Computed values

When N on O's site next to interstitial H in rhombohedral LaAlO3 [R-3c] is calculated with r²SCAN (remark: the host may rearrange around N_O–H_i(+2)), the metastable E(3+/2+) - E_VBM is 0.06 eV and the metastable E(2+/+) - E_VBM is 0.05 eV.